{"formula": "tetragonal Pb3GeTe12", "sg": "I4/mmm", "xc": "SG4", "remark": "doubtful: the cell and its end members may not have kept one structure", "ΔH_mix relative to PbTe3 (P4/mmm) and GeTe3 (P4/mmm) [meV/atom]": -0.442}